Calculated properties

HSE06 ΔSCF on r2SCAN+rVV10 geometries predicts that an N atom (bonded to 2 C, and to Si of the surface) of intact adsorbed pyridine on dehydrated a-SiO2 surface carrying free OH groups (1.4 per nm²) alongside strained, exposed Si atoms (coverage 0.69 × 10¹⁴ cm⁻²) (remark: not checked against measurements; one small patch, and a learned potential made the glass; the surface is metastable, as it has a lower form) has a core-level N 1s binding-energy shift (relative to N bonded to 2 C in gaseous pyridine) of 2.47 eV.